r2SCAN predicts that Zn3P2S8 [#118] has a modulus of elasticity in shear of 22 GPa and a modulus of elasticity of 57 GPa. r2SCAN+rVV10 gives Bi6Hf9Te16 [#2] a ⟨γ⟩_Wulff of 0.31 J/m2, a dominant facet family's share of the equilibrium crystal shape (ECS) area of 58 %, a particle flatness (Wulff model) of 3.04, an elongation of the crystal's equilibrium form of 1.03, a sphericity of the Wulff shape of 0.72 and a formation energy of a 5 nm nanoparticle of -0.636 eV per atom. r2SCAN gives Li7CuHf4O12 [#3] a density ρ of 7.00 g/cm3, an energy above the convex hull of competing phases of 46 meV per atom and a cohesive energy (E_coh) of 5.96 eV per atom. r2SCAN predicts that the (010) surface of ZnBeSe2 [Pm] has a surface energy σ of 0.4 J/m2. r2SCAN predicts that Ba3IrC [#47] has an average volume per atom of 39 A^3/atom. r2SCAN predicts that the (011) surface of CoNi2B [Pnma] has a surface energy σ of 2.4 J/m2. r2SCAN+rVV10 gives the (310) surface of Pd3Pb3Bi4 [I-43d] a surface energy σ of 0.6 J/m2. r2SCAN predicts that ThSiSeS3 [#5] has a ΔE_f of -1.4 eV per atom. r2SCAN gives Y5Ge6 [#65] an elongation of the crystal's equilibrium form of 1.15, a particle flatness (Wulff model) of 1.04, a ⟨γ⟩_Wulff of 0.89 J/m2, a formation energy of a 5 nm nanoparticle of -0.701 eV per atom and a sphericity of the Wulff shape of 0.91. r2SCAN gives neutral v_Pb in K2Pb3O4 [#1] a change in net magnetic moment per vacancy of 0.00 Bohr magnetons. r2SCAN predicts that the (221) surface plane of Sc8C2N3 [#12] has a surface energy σ of 1.2 J/m2. r2SCAN predicts that ScZr2Rh2 [#139] has a ΔE_f of -0.8 eV per atom. r2SCAN gives Ca3Lu3Ir3PtGe2Si4 [#8] an average volume per atom of 19 A^3/atom. r2SCAN+rVV10 gives Zr6Ga2C3Bi2 [#164] a density ρ of 7.67 g/cm3, a cohesive energy (E_coh) of 6.18 eV per atom and a density of states at the Fermi energy of 0.314 per eV per atom. r2SCAN gives Sc8C5F3 [#115] a compression modulus of 129 GPa. r2SCAN gives the (101) surface plane of W2Co [#136] a surface energy σ of 3.4 J/m2. r2SCAN+rVV10 gives MgZn17P4Se4S8 [P-42m] an average volume per atom of 20 A^3/atom. r2SCAN gives ScIn(BO3)2 [#148] a ΔE_f of -2.8 eV per atom. the study of adsorption in BEEF-vdW (on RPBE's structures) gives the (10-1) surface plane of ZrNbS3 [#11] (slab: large) a Bayesian error estimate σ for the adsorption energy of hydrogen (BEEF-vdW) of 0.08 eV, a Bayesian error estimate σ for the adsorption energy of nitrogen (BEEF-vdW) of 0.17 eV and a σ_BEEF-vdW(ΔE_ads(H) − ΔE_ads(N)) of 0.11 eV. r2SCAN gives Ag2TiAl [#99] a compression modulus of 113 GPa. r2SCAN gives NaReN2 [#11] a theoretical band gap of 0.0 eV. r2SCAN gives Ti6Pb2O [#164] (remark: the magnetic order is undecided) a maximum local magnetic moment of 0.38 Bohr magnetons, a μ_0M_s of 0.00 T, a magnitude of the spin polarisation P at the Fermi energy of 0.00 % and an energy gain of the FM state over the most stable alternative spin configuration of -3 meV per magnetic atom. r2SCAN gives the (001) surface plane of Rb3Nb8O12 [#139] a surface energy σ of 0.2 J/m2. the study of doping limits (r2SCAN, against HSE06's band edges) gives TiSi17N24 [#6] a p-type Fermi level limit above E_v of 0.11 eV and an E_C − E_F at the n-type doping limit of -0.15 eV. r2SCAN+U ΔSCF, scaled to measurement gives Ba7AgGa5Se15 [#159] a predicted lowest Ce³⁺ 4f → 5d excitation energy of 2.90 eV. HSE06 predicts that ThSn2O6 [#12] has a theoretical minimum direct energy gap of 4.60 eV and a theoretical band gap with SOC of 4.39 eV. vdW-DF3-opt2 gives Tl2Ge7S8 [#14] a density ρ of 5.09 g/cm3 and an energy above the convex hull of competing phases of 35 meV per atom. r2SCAN+rVV10, with faces that a learned potential relaxed and DFT didn't gives CsCuCd2Ga6Sn8Te8 [R-3m] a formation energy of a 5 nm nanoparticle from MLIP-relaxed slabs (no DFT relaxation) of -0.148 eV per atom. r2SCAN+rVV10 gives CaTb6PtI12 [#148] a ΔE_f of -1.6 eV per atom. r2SCAN+rVV10 predicts that Cs4Zr5O12 [#164] has an average volume per atom of 16 A^3/atom. r2SCAN+rVV10 gives monoclinic vanadium ditelluride [#12] a ΔE_f of -0.5 eV per atom. r2SCAN predicts that BiCu7Sc6O14 [R-3] has a ΔE_f of -2.3 eV per atom.